Computed values

Cl2MnN2 (space group C2/m), neutral Cl on the N site (ClN), supercell size: 35 atoms by r2SCAN+rVV10 (remark: not the ground state) -> average nearest-neighbor outward relaxation at the defect site 0.424 angstrom, max. displacement of host atoms 0.425 angstrom
C2MgO6Sn (space group R-3), neutral vacancy on the O sublattice (VO), supercell size: 40 atoms by DSH -> calculated largest spacing between adjacent energy levels near the Fermi level 5.100 eV, calculated energy separation between the highest filled and lowest empty states 5.100 eV
Zr4RuN2 (space group Cmcm) by MS-B86bl -> electronic density of states near the Fermi level (within about 0.4 eV) 0.479 states/eV per atom
Ag5Au6Sn (space group C2/m), (010) face, 4.4 Å thick film by r2SCAN -> surface energy γ 1.04 J/m2
B2Rh5Sc2V (space group P4/mbm), neutral Rh on the vanadium site (Rh_V), supercell size: 40 atoms by r2SCAN -> average nearest-neighbor outward relaxation at the defect site 0.043 angstrom, max. displacement of host atoms 0.090 angstrom
Ag5Ga6Mg (space group C2/m), (010) face, 13.2 Å thick film by PBEsol -> WF 4.39 eV
Al2GeSe (space group I-42d), P substituting for Se, 1 in 10 by MACE-MPA-0 (machine-learned potential) -> energy of substitution 0.02 eV
KMg2NaP2 (space group P4mm), neutral vacancy on the Mg sublattice (VMg), supercell size: 24 atoms by PBE0-1/3 (remark: doubtful: the moment doesn't fit the electron count, so bands are partly filled on this k-mesh) -> calculated largest spacing between adjacent energy levels near the Fermi level 1.103 eV, calculated energy separation between the highest filled and lowest empty states 0.000 eV, net magnetic moment of the simulation cell (spin only) 1.75 μ_B, maximum local spin moment 0.341 μ_B
GeRh2SiSr2 (space group P4mm) by PBEsol -> electronic density of states near the Fermi level (within about 0.4 eV) 0.522 states/eV per atom
Hf2In5, (100)-oriented film, thickness ≈ 10 Å, Zn substituted for the outermost In by r2SCAN -> WF 3.95 eV
Mo2NbTa (space group Pmmm), neutral Ta on the Mo site (TaMo) (next to 4 Mo and 4 Ta), supercell size: 32 atoms by r2SCAN -> average nearest-neighbor outward relaxation at the defect site 0.034 angstrom, max. displacement of host atoms 0.052 angstrom
GaRhZr4 (space group I422), neutral O interstitial (O_i), relative to the pure elements, supercell of 24 atoms by HSE06 (remark: doubtful: it includes the strain energy of another functional's geometry) -> formation enthalpy -4.47 eV